DFT results

ZrO2 in space group Pca2₁ (No. 29), (011)-oriented film under -2% epitaxial (biaxial) strain, coherent switching in which polar and spacer layers interchange; HSE06 on r²SCAN+rVV10 geometries (remark: not checked against measurements); barrier height for polarization switching: 32.8 meV per formula unit
wurtzite-structure AlN containing 16.7 at.% magnesium and 16.7 at.% zirconium relative to total cations, (0001) film, -2% biaxial strain, one Al32Mg8Zr8N48 SQS, lowest-barrier unconstrained switching path found, 48 f.u.; HSE06 on r²SCAN+rVV10 geometries (remark: not checked against measurements); barrier height for polarization switching: 65.9 meV per formula unit